Computed values

Within r2SCAN meta-GGA, NaZr6Ni3As7 (space group P-6m2) is found to have a density of 6.66 g/cm³, an energy above competing phases of 15 meV/atom, a cohesive energy of 5.13 eV/atom and a states at Fermi level of 0.24 per eV per atom. Ba2Ru7O18 (space group P-1) was studied in r2SCAN meta-GGA, where its density equals 6.46 g/cm³, its energy above competing phases equals -4 meV/atom and its cohesive energy equals 5.19 eV/atom. Within r2SCAN-L, C15 NaAu2 is found to have a density of 11.15 g/cm³ and a states at Fermi level of 0.27 per eV per atom. Within DFT-LDA, YZr3N4 (space group Pm-3m) is found to have a density of 7.20 g/cm³, an energy above competing phases of 43 meV/atom and a states at Fermi level of 0.28 per eV per atom. Within r2SCAN meta-GGA, Ta7MoN8 (space group Imm2) is found to have a density of 14.33 g/cm³, an energy above competing phases of 30 meV/atom, a cohesive energy of 7.45 eV/atom and a states at Fermi level of 0.11 per eV per atom. Within r2SCAN meta-GGA, Hf3C2O2 (space group R-3m) is found to have a density of 10.45 g/cm³, an energy above competing phases of 174 meV/atom, a cohesive energy of 7.79 eV/atom and a states at Fermi level of 0.06 per eV per atom. K3VO4 (space group P213) was studied in r2SCAN meta-GGA, where its density equals 2.73 g/cm³, its energy above competing phases equals 17 meV/atom and its cohesive energy equals 4.68 eV/atom. Within r2SCAN+U+rVV10, PbMn4O7(SeO3) (space group P1) is found to have a density of 5.31 g/cm³ and an energy above competing phases of 84 meV/atom. Within r2SCAN meta-GGA, Sc2AuB3 (space group P-3m1) is found to have a density of 7.15 g/cm³, an energy above competing phases of 113 meV/atom, a cohesive energy of 5.79 eV/atom and a states at Fermi level of 0.41 per eV per atom. ordered Ga0.4Al0.6Sb (space group Imm2) was studied in r2SCAN+rVV10, where its density equals 4.77 g/cm³, its energy above competing phases equals 2 meV/atom and its cohesive energy equals 3.35 eV/atom. Within r2SCAN meta-GGA, Y5Mo2O12 (space group C2/m) is found to have a density of 5.50 g/cm³, an energy above competing phases of -34 meV/atom and a cohesive energy of 6.82 eV/atom. Within r2SCAN+U, Ca5Mo4O16(AsO4) (space group I4_1/a) is found to have a density of 4.22 g/cm³, an energy above competing phases of 40 meV/atom and a states at Fermi level of 0.31 per eV per atom. Within r2SCAN meta-GGA, Ti5O (space group C2/c) is found to have a density of 4.75 g/cm³, an energy above competing phases of 12 meV/atom, a cohesive energy of 5.39 eV/atom and a states at Fermi level of 0.64 per eV per atom. Cs4PtSn9 (space group Cmme) was studied in r2SCAN+rVV10, where its density equals 4.88 g/cm³, its energy above competing phases equals 49 meV/atom and its cohesive energy equals 3.21 eV/atom. YCu4In (space group F-43m) (non-spin-polarized) was studied in r2SCAN meta-GGA, where its density equals 8.22 g/cm³, its cohesive energy equals 3.99 eV/atom and its states at Fermi level equals 0.035 per eV per atom. CsIr4Al3Ge (space group P4/nmm) was studied in r2SCAN+rVV10, where its density equals 10.94 g/cm³, its energy above competing phases equals 5 meV/atom, its cohesive energy equals 5.94 eV/atom and its states at Fermi level equals 0.21 per eV per atom. Within r2SCANh, Mn11GaGe11O33(BO3) (space group P1) is found to have a density of 4.95 g/cm³ and an energy above competing phases of 26 meV/atom. Within r2SCAN meta-GGA, Y3Hf2N5 (space group C2/m) is found to have a density of 8.73 g/cm³, an energy above competing phases of 12 meV/atom, a cohesive energy of 6.87 eV/atom and a states at Fermi level of 0.19 per eV per atom. Within r2SCAN meta-GGA, TaCr2C2As (space group P6_3/mmc) is found to have a density of 9.10 g/cm³, an energy above competing phases of 30 meV/atom, a cohesive energy of 5.84 eV/atom and a states at Fermi level of 0.40 per eV per atom. Within r2SCAN meta-GGA, Rb6Ta5V5O28 (space group Pm) is found to have a density of 5.67 g/cm³, an energy above competing phases of 15 meV/atom and a cohesive energy of 6.10 eV/atom. SrCe2O4 (space group Cc) was studied in r2SCAN meta-GGA, where its density equals 6.85 g/cm³, its energy above competing phases equals 72 meV/atom and its cohesive energy equals 6.40 eV/atom. Within optB86b-vdW, TeF6 (tellurium hexafluoride) (space group R-3) is found to have a density of 3.84 g/cm³ and an energy above competing phases of -492 meV/atom. In experiments on TeF6 (phase not stated), the density is 4.006 g/cm³ (82 K, solidified gas). BeGe3N3F5 (space group P-31m) was studied in vdW-DF-cx, where its density equals 3.67 g/cm³ and its energy above competing phases equals 93 meV/atom. Within r2SCAN meta-GGA, Ba4Ni2Ir3In (space group P2/m) is found to have a density of 6.80 g/cm³, an energy above competing phases of 98 meV/atom, a cohesive energy of 4.33 eV/atom and a states at Fermi level of 0.73 per eV per atom. Th3As4 (space group I-43d) was studied in r2SCAN+rVV10, where its density equals 9.47 g/cm³ and its cohesive energy equals 6.04 eV/atom. CdZn3In2Al2As4S4 (space group P1) was studied in DFT-LDA, where its density equals 4.79 g/cm³ and its energy above competing phases equals 41 meV/atom. Within r2SCAN+rVV10, Ag2HgSiTe4 (space group I-4) is found to have a density of 6.38 g/cm³, an energy above competing phases of 10 meV/atom and a cohesive energy of 2.84 eV/atom. Within r2SCAN meta-GGA, L21 Ru2TaGa is found to have a density of 12.93 g/cm³, an energy above competing phases of -170 meV/atom and a cohesive energy of 6.50 eV/atom. Within r2SCAN meta-GGA, BeGe20Si10N40 (space group Pm) is found to have a density of 4.69 g/cm³, an energy above competing phases of 38 meV/atom and a cohesive energy of 5.03 eV/atom. CaPbBi2Mn4Al2O16 (space group Pm) was studied in r2SCAN+U+rVV10, where its density equals 6.32 g/cm³ and its energy above competing phases equals 34 meV/atom. PdGa2S4 (space group P2/c) was studied in r2SCAN meta-GGA, where its density equals 4.23 g/cm³, its energy above competing phases equals 110 meV/atom and its cohesive energy equals 3.69 eV/atom. LuBeAlO4 (space group Pnma) was studied in GGA-PBEsol, where its density equals 6.46 g/cm³ and its energy above competing phases equals 29 meV/atom.